According to HSE06, the (110) surface plane of tetragonal Mn5Fe2Ni3 (space group P4/mmm) (4.0 Å film) (remark: doubtful) has a spin polarization near E_F of -30.31 %.
According to r2SCAN, an Al-on-Ge substitution (next to 6 Fe and 3 Ta) in hexagonal TaFeGe (space group P-62m) (11.1% Al) has a spin polarization near E_F of -2.17 % and a largest local magnetic moment (spin contribution) of 1.791 μB.
At the PBEsol level, a Rh-on-Co substitution in Heusler MnCo2Sn (1 in 16) (remark: doubtful: the average over energy may be far from the value at the Fermi level itself, and can even change the other way) shows a spin polarization near E_F of 49.08 %.
According to r2SCAN+rVV10, Ni substituting for Cd in CdO (space group Fm-3m) (1 in 16) has a spin polarization near E_F of -3.87 %, a net spin magnetic moment per cell of 2.003 μB and a largest local magnetic moment (spin contribution) of 1.676 μB.
According to r2SCAN, the (110) surface plane of cubic HfCoNiGa (space group F-43m) (4.2 Å film) has a spin polarization near E_F of 10.06 % and a largest local magnetic moment (spin contribution) of 1.234 μB.
According to PBEsol, a neutral Ni-on-Ag antisite (site 1 of 2) in monoclinic Ag3Ni3TeO8 (space group C2/m) (30-atom cell) (remark: doubtful: the average over energy may be far from the value at the Fermi level itself, and can even change the other way) has a spin polarization near E_F of 77.17 %.
At the HSE06 level, a Ge-on-Pd substitution in cubic VPd3 (space group Pm-3m) (1 in 24) shows a spin polarization near E_F of 24.02 % and a largest local magnetic moment (spin contribution) of 2.044 μB.
According to PBEsol, a Fe-on-Pt substitution (site 2 of 5) in tetragonal VPt12Pd3 (space group P4/mmm) (4.17% Fe) has a spin polarization near E_F of -2.77 %, a net spin magnetic moment per cell of 5.721 μB and a largest local magnetic moment (spin contribution) of 3.324 μB.
According to PBEsol, a Fe-on-Pt substitution in tetragonal PtAu2 (space group I4/mmm) (1 in 9) has a spin polarization near E_F of -20.92 % and a largest local magnetic moment (spin contribution) of 3.321 μB.
According to r2SCAN, the (010) surface plane of orthorhombic Fe5PtPdNi3 (space group Amm2) (3.6 Å film) (remark: doubtful) has a spin polarization near E_F of -62.45 %.
At the HSE06 level, the (10-10) surface plane of hexagonal Hf2Co3Al (space group P6_3/mmc) (8.7 Å film) shows a spin polarization near E_F of 12.09 % and a largest local magnetic moment (spin contribution) of 1.958 μB.
According to r2SCAN+rVV10, a neutral Co-on-Ni antisite (site 1 of 4) in monoclinic Co3Ni4Al7 (space group Pm) (28-atom cell) has a spin polarization near E_F of 11.61 %, a net spin magnetic moment per cell of 6.002 μB and a largest local magnetic moment (spin contribution) of 0.990 μB.
According to mTASK, Pt substituting for Fe in Fe2Al3Si (space group Fd-3m) (1 in 8) (remark: doubtful) has a spin polarization near E_F of 8.03 % and a largest local magnetic moment (spin contribution) of 1.944 μB.
According to r2SCAN, the (11-20) surface of CoCu (space group R-3m) (5.0 Å film) (remark: doubtful) has a spin polarization near E_F of -38.95 %.
According to r2SCAN, the (0001) surface plane of rhombohedral Co2PtNi3 (space group R-3m) (6.2 Å film) (remark: doubtful) has a spin polarization near E_F of -79.93 %.
At the PBEsol level, the (110) surface of CeCu2In (space group Fm-3m) (9.4 Å film) shows a spin polarization near E_F of 40.34 % and a largest local magnetic moment (spin contribution) of 0.762 μB.
At the HSE06 level, a (100)-oriented film of LaSnO (about 10 Å thick (on the ordered crystal's own axes), with Gd for the outermost La) shows a spin polarization near E_F of -0.48 % and a largest local magnetic moment (spin contribution) of 6.907 μB.
According to PBEsol, a neutral Ag monovacancy (site 2 of 2) in tetragonal Ag2MnAlS4 (space group I-4) (32-atom cell) has a spin polarization near E_F of 98.09 %, a net spin magnetic moment per cell of 15 μB and a largest local magnetic moment (spin contribution) of 3.434 μB.
According to r2SCAN, a neutral K monovacancy in cubic K2VBr6 (space group Fm-3m) (36-atom cell) has a spin polarization near E_F of 81.30 %, a net spin magnetic moment per cell of 3 μB and a largest local magnetic moment (spin contribution) of 0.965 μB.
At the HSE06 level, a neutral Co-on-Al antisite in rhombohedral Sc2Co3Al (space group R-3m) (24-atom cell) shows a spin polarization near E_F of -0.36 %, a net spin magnetic moment per cell of 12.26 μB and a largest local magnetic moment (spin contribution) of 1.932 μB.
At the PBEsol level, a neutral F monovacancy in tetragonal BaMnPF (space group P4/nmm) (32-atom cell) (remark: doubtful: the average over energy may be far from the value at the Fermi level itself, and can even change the other way) shows a spin polarization near E_F of -53.60 %.
According to PBEsol, orthorhombic Cr3GaC (space group Cmcm) has a spin polarization near E_F of 5.22 %, an isotropic shear modulus μ (Hill approximation) of 105.5 GPa, a VRH Young's modulus of 267.7 GPa, a largest local magnetic moment (spin contribution) of 0.402 μB, a Voigt-Reuss-Hill Poisson ratio ν_VRH of 0.269 and an isotropic aggregate V_P of 6.772 km s⁻¹.
According to r2SCAN+rVV10, the (110) surface plane of tetragonal MnAuAg (space group I4mm) (11.8 Å film) has a spin polarization near E_F of -22.37 % and a largest local magnetic moment (spin contribution) of 4.425 μB.
At the r2SCAN level, an Ag-on-vanadium substitution (site 3 of 3) in monoclinic V5S8 (pentavanadium octasulfide) (space group C2/m) (1 in 10) shows a spin polarization near E_F of 85.85 %, a net spin magnetic moment per cell of 14 μB and a largest local magnetic moment (spin contribution) of 1.776 μB.